Simulation summary

## Ga2MgGeN4 [I-42m, No. 121]
G0W0@r2SCAN results
calculated Eg,dir − Eg (G0W0, no excitonic effects): 0.00 eV

## silver metasilicate [P2_12_12_1, No. 19]
G0W0@r2SCAN results
calculated Eg,dir − Eg (G0W0, no excitonic effects): 0.00 eV

## MoLu2O6 [C2/c, No. 15]
G0W0@r2SCAN results
calculated Eg,dir − Eg (G0W0, no excitonic effects): 0.02 eV

## Al2MgGeN4 [I-42m, No. 121]
G0W0@r2SCAN results
calculated Eg,dir − Eg (G0W0, no excitonic effects): 0.00 eV